Computed values

Ag3 Br2 I1 (I4/mmm) by DFT (PBEsol) -> lowest optical-branch frequency at the BZ center (negative for an imaginary mode) 24.95 cm-1, mean clamped-ion dielectric constant 7.037